First-principles data

Calculations on AgTl2AsTe2 (I-4m2) with r²SCAN (remark: without LO-TO splitting) yield a highest Γ-point phonon frequency of 173 cm^-1.

With optPBE-vdW, we obtain for Ga2NAs (P-4m2, #115) a lowest zone-centre optic mode frequency (negative when imaginary) of 61.28 cm^-1.

Calculations on K2GaInO4 (P2/m, #10) with LDA yield a formation energy from the elements of -1.98 eV atom⁻¹.

Calculations on Ta3Au2 (I4/mmm, #139) with SevenNet-l3i5 (machine-learned potential) yield an elastic stiffness coefficient c44 of 50.27 GPa, a Poisson's ratio (Voigt–Reuss–Hill average) of 0.404, a polycrystalline longitudinal elastic wave velocity vl of 3.673 km/s, an aggregate shear-wave velocity VS of 1.476 km/s and a θD from the mean sound velocity of 189.8 K.

Calculations on NaLi2Ce3S6 (C2/m, #12) with AM05 (remark: doubtful: it includes the strain energy of another functional's geometry) yield an energy relative to the composition-weighted average of NaCeS2 and LiCeS2 in their R-3m forms of 9.132 meV/atom.

With HSE06, we obtain for Ge (R-3m, #166) (remark: doubtful) a density of electronic states g(E) within roughly 0.4 eV on either side of the Fermi level of 0.306 states/eV per atom and a frequency of the highest optical mode at Γ in the computed cell of 196.4 cm^-1.

With DD-r²SCANH, we obtain for SrCa2NSb (P4/mmm, #123) a calculated direct gap Eg,dir of 1.142 eV.

Calculations on InGaAlSb3 (Cmc21) with PBEsol yield a lowest zone-centre optic mode frequency (negative when imaginary) of 29.69 cm^-1, a Tr(κL)/3 at 300 K of 10.44 W/(m K) and a mean phonon thermal conductivity κph at 300 K, excluding phonon-isotope scattering of 10.51 W/(m K).

With PET-OMat-S (machine-learned potential), we obtain for ZrPtNiGa (P-6m2, #187) an elastic stiffness coefficient c44 of 52.47 GPa, a Poisson's ratio (Voigt–Reuss–Hill average) of 0.343, a polycrystalline longitudinal elastic wave velocity vl of 4.682 km/s, an aggregate shear-wave velocity VS of 2.290 km/s and a θD from the mean sound velocity of 302.4 K.

Calculations on CaNi2GaSi (I4mm, #107) with PBEsol yield a formation energy from the elements of -0.57 eV atom⁻¹.

With HSE06, we obtain for MgIn2GeN4 (I-42m, #121) (-1.5% (100) biaxial strain) (remark: without LO-TO splitting) a highest Γ-point phonon frequency of 724 cm^-1.

With r²SCAN, we obtain for NaYOsH6 (F-43m) (at 8 GPa) a lowest zone-centre optic mode frequency (negative when imaginary) of 182.4 cm^-1.

With SCAN, we obtain for CaZn4S5 (I-4m2, #119) (remark: doubtful: it includes the strain energy of another functional's geometry) a formation energy from the elements of -1.15 eV atom⁻¹.

With HSE06, we obtain for SrAg5 (P6/mmm) (+3% biaxial strain in the (11-20) plane) a density of electronic states g(E) within roughly 0.2 eV on either side of the Fermi level of 0.315 states/eV per atom and an average in-plane stress (tensile positive) of 2.333 GPa.

Calculations on LiScNiSi (F-43m, #216) (-1.2% (001) biaxial strain) with PBEsol yield a lowest zone-centre optic mode frequency (negative when imaginary) of 221.9 cm^-1.

Calculations on Sc3Co6ZnIn2 (C2/m, #12) with PET-OMat-S (machine-learned potential) yield a bulk elastic modulus of 130 GPa.

With LDA, we obtain for K2GaH5 (P4/mmm, #123) (at the lattice parameters of K2AlH5) (remark: doubtful: the gap is so narrow that the bands may be crossed or inverted) a calculated direct gap Eg,dir of 0.954 eV.

With PET-OMAD-S (machine-learned potential), we obtain for Ga3BP3Sb (P3m1, #156) a lowest zone-centre optic mode frequency (negative when imaginary) of 38.87 cm^-1.

Calculations on CdZn5S6 (R3m) with r²SCAN+rVV10 yield a calculated direct gap Eg,dir of 2.126 eV.

Calculations on MgY2Al (Immm, #71) with HSE06 yield a density of electronic states g(E) within roughly 0.4 eV on either side of the Fermi level of 0.465 states/eV per atom.

With HSE06, we obtain for TiSi2C3 (P3m1, #156) a calculated direct gap Eg,dir of 1.853 eV.

Calculations on ordered Sc0.25Al0.75N (P3m1, #156) (-3% (0001) biaxial strain) with LDA yield a calculated energy gap of 2.75 eV.

With SevenNet-0 (machine-learned potential), we obtain for Lu6Al2O (Fm-3m, #225) a V/N of 22.9 Å3/atom.

Calculations on Hg4CdSeTe4 (R3m, #160) (applied [11-20]–[0001] shear of +2.4%) with r²SCAN yield a total energy per atom referenced to zero strain of 0.694 meV/atom and a σ_shear of 0.273 GPa.

With r²SCAN, we obtain for K3CdH5 (I4/mcm, #140) a lowest zone-centre optic mode frequency (negative when imaginary) of 54.00 cm^-1, a ⟨ε∞⟩ of 2.898, a long-wavelength refractive index n∞ averaged over polarisation directions of 1.702 and a birefringence Δn (ne − no) of 0.023.

With LDA, we obtain for VAu3 (P4/mmm, #123) (remark: not the ground state; doubtful) a formation energy from the elements of -0.03 eV atom⁻¹.

With PBEsol, we obtain for NbVWSi6 (Fmm2, #42) a resistivity ρ at 300 K of 13.6 μΩ-cm.

With PBEsol, we obtain for Cs2Hg3Zr2S8 (P-1) a formation energy from the elements of -0.95 eV atom⁻¹.

Calculations on Fr2CuAgO4 (Amm2, #38) (uniaxially strained by +3% along [100], zero transverse strain) with r²SCAN yield a total energy per atom referenced to zero strain of 8.972 meV/atom and a σ (uniaxial, tension positive) of 3.863 GPa.

Calculations on SnHgS2 (R-3m, #166) with PBEsol (remark: without LO-TO splitting) yield a highest Γ-point phonon frequency of 336 cm^-1.

Calculations on Zr3Cu2 (I4/mmm, #139) (external pressure of 4 GPa) with PBEsol yield a lowest zone-centre optic mode frequency (negative when imaginary) of 110.1 cm^-1.

Calculations on FrNiH (Cmcm, #63) with r²SCAN yield a lowest zone-centre optic mode frequency (negative when imaginary) of 38.30 cm^-1.